Calculated properties

a free-standing (100) film of 6 cation layers cut from polar orthorhombic (Pca21) ZrO2, polar axis c, 1×2 cell, bare / r2SCAN+rVV10 (remark: not checked against measurements) / effective coordination number in cation layer 1 (counted from the surface, mean of both faces) 4.8 / effective coordination number in cation layer 2 (counted from the surface, mean of both faces) 6.0 / effective coordination number in cation layer 3 (counted from the surface, mean of both faces) 6.4
isolated HfO2(111) slab of 5 cation planes built from the cubic P-43m phase, at -3% biaxial strain, bare, held to its symmetry / r2SCAN+rVV10 (remark: not checked against measurements; keeps its phase only while its symmetry is held) / effective coordination number in cation layer 1 (counted from the polarization's positive face) 6.7 / effective coordination number in cation layer 2 (counted from the polarization's positive face) 7.3 / effective coordination number in cation layer 3 (counted from the polarization's positive face) 7.2 / effective coordination number in cation layer 4 (counted from the polarization's positive face) 7.4 / effective coordination number in cation layer 5 (counted from the polarization's positive face) 6.7